Computed values

RPBE//rev-vdW-DF2 predicts that the dissociation of adsorbed N₂H₄ into 2 adsorbed NH₂ on Ru(0001) at a Cp precoverage of 1.3 nm⁻² (in-plane cell area 1.59 nm²) (remark: the clean surface's cell may differ in width) has an ETS(covered) − ETS(clean), both relative to the gas phase of 0.39 eV.

r²SCAN+rVV10//rev-vdW-DF2 gives the loss of one O atom from adsorbed MoO₂F₂ to the Mo(110) surface, leaving MoOF₂* and O*, at a hydrogen precoverage of 10.7 atoms per nm² (in-plane cell area 1.12 nm²) (remark: the same calculation in rev-vdW-DF2 missed its lab check on clean surfaces' barriers; the clean surface was searched harder than the layer; only an estimate, as no saddle converged) an ETS(covered) − ETS(clean), both relative to the gas phase of 0.73 eV.